{"formula": "Au2 In1 Ti3", "sg": "P4/mmm", "case": "at 4 GPa", "xc": "r2SCAN-L", "density of states within about 0.2 eV of the Fermi level [states/eV per atom]": 0.772, "spin polarisation near the Fermi level [%]": 10.89}
{"formula": "Hf3 Ni1 O1", "sg": "Cmcm", "xc": "BEEF-vdW", "density of states within about 0.2 eV of the Fermi level [states/eV per atom]": 0.681}